First-principles data

formula & space group & case & functional & remark & electron affinity [eV] & experimental value \\
\hline
ordered ZnS0.5Se0.5 & #156 & (11-20) surface plane, 5.8 Å film & DFT-LDA & - & 3.83 & - \\
ordered LiZnP0.5As0.5 & #160 & (11-20) surface plane, 8.3 Å film & DFT (PBE) & - & 2.92 & - \\
Bi1 Sb1 Se1 Te2 & - & neutral Te-site vacancy (next to 3 Sb) in a sheet, 35-atom cell & PBE+D3(BJ) & - & 4.26 & - \\
BAs (boron monoarsenide) & #187 & two-dimensional structure, 2 layers & DFT (r2SCAN) & doubtful & 4.40 & - \\
Bi2SSe2 & R-3m & sheet, 2 layers & r2SCAN+rVV10 & - & 5.08 & - \\
ordered Cd0.2Hg0.4Zn0.4Te & #44 & (0 1 0) surface plane, 6.7 Å film & DFT (PBEsol) & - & 3.92 & - \\
hexagonal diamond Si & P63/mmc & (11-20) surface, 5.7 Å film, hydrogen-capped & DFT-LDA & - & 3.30 & - \\
monoclinic ZrO2 & P21/c & (100) surface, 10.1 Å film & revPBE & - & 3.41 & ZrO2 (phase not stated): electron affinity = 2.07 eV \\
ordered HfS0.75Se1.25 & - & two-dimensional structure & DFT (r2SCAN) & - & 5.00 & - \\
SnPb2Mg3Se6 & C2/m & (010) surface, 18.5 Å film & DFT (PBE) & - & 3.67 & - \\
β-NaFeO2-type zinc germanium dinitride & - & (1 0 0) surface plane, 8.2 Å film & DFT (PBEsol) & - & 4.40 & - \\
In2Sb2Te3Se3 & - & sheet & DFT-LDA & doubtful & 5.14 & - \\
Bi1 Sb1 Te3 & #8 & two-dimensional structure, 1 layer & r2SCAN+D4 & - & 4.17 & - \\
Ge4 Se3 Sn2 Te3 & #8 & (0 1 0) surface plane, 6.3 Å film & DFT (r2SCAN) & - & 4.17 & - \\
AuInTe2 & R3m & (11-20) surface, 6.9 Å film & DFT (PBE) & - & 4.35 & - \\
SnPtTe4 & Imma & (110) surface, 11.4 Å film & DFT (PBEsol) & - & 4.79 & - \\